{"compound": "the Σ11 (995)/(-3 -3 13)[1-10] asymmetric tilt grain boundary in fcc Ir", "method": "RPBE", "remark": "the same calculation in r2SCAN missed its lab check", "grain boundary energy per unit area [J m⁻²]": 1.236}
{"compound": "N in an interstitial site at the commensurate RuAl(110)/TiN(111) interface with Ti termination on the TiN side", "system": "most stable interstitial site, one solute atom per 1.64 nm², matched at 13:21 surface cells, rotated by 11.3°, TiN strained by 1.7% and -1.2%", "method": "r2SCAN", "remark": "not checked against measurements; an idealized interface, with no sites tried inside the TiN", "segregation energy, E_seg, with the solute at an interstitial site in bulk RuAl as reference (negative for attraction) [eV]": -2.30}